r2SCAN predicts that BaCaSbBr in R-3m has an arithmetic mean of the Voigt and Reuss shear moduli of 13.99 GPa, a VRH Young's modulus of 36.32 GPa, an elastic tensor component C11 of 48.36 GPa, an elastic tensor component C12 of 25.91 GPa and an elastic tensor component C13 of 21.14 GPa.